Simulation summary

ScSI (Pmmn) by r2SCAN -> cohesive energy 4.62 eV per atom